Simulation summary

Calculations on the reaction N2O* → NO* + N* on Ir(111) precovered with 7.8 Cl per nm² (1.03 nm² cell) with harmonic transition-state theory on r²SCAN+rVV10//rev-vdW-DF2 (remark: the same calculation in rev-vdW-DF2 missed its lab check on clean surfaces' barriers; the layer rearranges into a higher form than its reference, and a lower one may exist; the search may have missed a lower arrangement of the layer; an earlier saddle may be higher) yield a lg(k_rev/s⁻¹) at 300 °C, site-normalised, unit coverages of -1.2. With harmonic transition-state theory on rev-vdW-DF2, we obtain for the reaction Ru(cymene)(chd)* + O* → Ru(cyclo[C(C(CH3)2)CHCHC(CH3)CHCH])(chd)* + OH* on Ru(10-11) (chd: 1,3-cyclohexadiene, cymene: p-cymene) (remark: this method missed its lab check on barriers; an adsorbate's ring lies on the surface, and has nearly left its metal) a lg(k_rev/s⁻¹) at 300 °C, site-normalised, unit coverages of -24.9. With harmonic transition-state theory on RPBE//rev-vdW-DF2, we obtain for the reaction Mo(PhMe)2* → Mo(cyclo[C(CH2)CHCHCHCHCH])(PhMe)* + H* on Mo(110) precovered with 9.1 O per nm² (slab area 1.75 × 10⁻¹⁴ cm² per cell) (remark: the barrier may be too high, as the path starts above the reactants' lowest state; the layer rearranges into a higher form than its reference, and a lower one may exist) a lg(k_rev/s⁻¹) at 300 °C, site-normalised, unit coverages of -1.7. With harmonic transition-state theory on r²SCAN+rVV10//rev-vdW-DF2, we obtain for the reaction H2O* + I* → HI* + OH* on Si-terminated HfSi(210) (axes b < c < a) (remark: the same calculation in rev-vdW-DF2 missed its lab check on barriers) a lg(k_rev/s⁻¹) at 300 °C, site-normalised, unit coverages of 10.3.